Q: What does HSEsol give for Ag4Au5Pd (P2/m)?
A: The theoretical energy band gap is 0.00 eV.